According to PET-MAD-S 1.6 (machine-learned potential), the (11-20) surface of Zr2TaSiC4 (P3m1) (6.8 Å film) has a surface formation energy of 1.8 J m⁻².

At the r2SCAN level, Sr3Ga4(100) (Immm, orthorhombic) (10.7 Å film) shows a surface formation energy of 0.8 J m⁻².

According to r2SCAN+SOC, KPdH(100) (Cmcm, orthorhombic) (8.2 Å film) (remark: doubtful: it includes the strain energy of another functional's geometry) has a surface formation energy of 0.3 J m⁻².

At the r2SCAN level, Fr2KYBr6(110) (Fm-3m, cubic) (12.4 Å film) shows a surface formation energy of 0.2 J m⁻².